Calculated properties

AuCuCoSn [Pmmm, No. 47] | r2SCAN (remark: doubtful: the cells may be in different spin or electronic states, so their differences needn't come from the stated change) | mean distance from Au to its 12 nearest neighbours 2.762 Å
HfLi2Au2Hg [Cm] | r2SCAN | mean distance from Au to its 12 nearest neighbours 2.964 Å